First-principles data

Calculations on cubic Pb2NiWO6 (space group #225) with HSE06 yield a calculated E_gap of 3.77 eV. Calculations on rhombohedral Cs3NbTeS3 (space group #160) with HSE06 yield a calculated E_gap of 3.07 eV. Calculations on tetragonal Ti2Ni2SnSb (space group #122) with r2SCAN yield a calculated E_gap of 0.00 eV. Calculations on hexagonal KBe3VF9 (space group #188) with r2SCAN+U yield a calculated E_gap of 3.10 eV. Calculations on palmierite-type Ba3V2O8 with GW (G0W0@r2SCAN) yield a calculated E_gap of 6.15 eV. Experimentally, Ba3V2O8 (R-3m) has an optical gap of 4.0 eV (rhombohedral, fundamental absorption boundary, optical absorption). Calculations on monoclinic CsLiCdO2 (space group #12) with HSE06 yield a calculated E_gap of 2.90 eV. Calculations on lecontite (NH4NaSO4·2H2O) with HSE06 yield a calculated E_gap of 7.03 eV. With r2SCAN, we obtain for hexagonal Sr3Ga2Al3 (space group #194) a calculated E_gap of 0.00 eV. With r2SCAN+rVV10, we obtain for monoclinic MnN4H8Cl2 (space group #12) a calculated E_gap of 3.00 eV. Calculations on monoclinic Eu2BiNbO6 (space group #12) with HSE06 yield a calculated E_gap of 1.26 eV. With HSE06, we obtain for tetragonal RaBe2As2 (space group #139) a calculated E_gap of 0.86 eV. Calculations on tetragonal Cs3Sr2I2Cl5 (space group #139) with HSE06 yield a calculated E_gap of 5.26 eV.